First-principles data

Formula & Symmetry & Functional & Remark & Heat of formation [eV per atom] \\
\hline
ordered Cd0.25Zn0.75Pt & I4/mmm & LDA & doubtful: it includes the strain energy of another functional's geometry & -0.48 \\
Sn6SSe4Te & P3m1 & GGA-PBEsol & - & -0.42 \\
TiTa3B4 & Pmm2 & GGA-PBEsol & - & -0.89 \\
RhCo7 & Fm-3m & SOGGA & doubtful: it includes the strain energy of another functional's geometry & 0.06 \\